At the PBE0-D3(BJ)//ωB97X-D3(BJ) level, H⁻ formation from gaseous ScH2(NH2) by electron-induced ion-pair dissociation, leaving a rearranged ScH(NH2)⁺ fragment (remark: not checked against measurements; a ground state's spin is unsure) shows a thermodynamic threshold (T = 0 K) of 8.65 eV.